- +2 charged peroxide defect (self-trapped holes) in amorphous indium gallium zinc oxide (In:Ga:Zn = 2:1:1), charge +2, as a peroxide ion, with O bonded to Zn at 1.89 Å, Zn at 2.13 Å, and O bonded to Ga at 1.90 Å, In at 2.25 Å: r2SCAN (remark: a learned potential made the glass; the holes would rather be in the valence band) r(O–O) 1.507 Å, highest harmonic frequency from a partial Hessian of the defect atoms only 825 cm⁻¹, Bader charge averaged over those O atoms -0.72 e